[GGA-PBE] hafnium tungsten vanadium carbide (HfWVC3) (P-3m1, no. 164), 0% unlike-species pairs, P-3m1 ordering: density of states N(E) averaged over approximately E_F ± 0.4 eV = 0.439 states/eV per atom, energy relative to the ordered P3m1 structure = 19.30 meV per atom